{"formula": "hydroxylated hexagonal La2O3(0001), with 10.0 OH per nm²", "case": "band of the Hf-O stretch of OH bonded to Hf and two La (mixed with the skeletal bend at La bonded to eight O; bend of OH bonded to three La; one mode per cell) at the reacting site before the step O-H* + O-HfCl3* → (O)2HfCl2* + HCl (earlier: HfCl4 binds at O-H and loses Cl as HCl), 1.2 nm² cell", "xc": "rev-vdW-DF2", "remark": "one of several forms of this termination", "average interatomic distance in the bonds that stretch [Å]": 2.114}
{"formula": "a-In-Zn-O (cation ratio In:Zn = 1:2)", "case": "O atom (neighbours Zn at 1.95 Å (which has 4 O), Zn at 1.97 Å (4 O), In at 2.17 Å (5 O), In at 2.48 Å (6 O)), pristine structure from quench run 6, 1 eV line broadening, absolute energy scale set by the measured peak of ZnO", "xc": "r2SCAN with a full core hole", "remark": "not checked against measurements; a learned potential made the glass", "σ_peak (O K-edge absorption, 1st of 2 peaks) [Mb]": 0.84, "O K-edge XAS intensity at the top of peak 2 of 2 (as a cross section) [Mb]": 0.79}